DFT results

formula; space group; theory; remark; extinction coefficient at 589 nm
ordered In0.2Al0.6Ga0.2Sb; Cm; HSE06; doubtful; 0.308
ZrVB4; P6/mmm; r2SCAN; doubtful: two programs disagree under PBEsol; 2.987
RbCsAu4AsP; F222; r2SCAN; doubtful; 2.142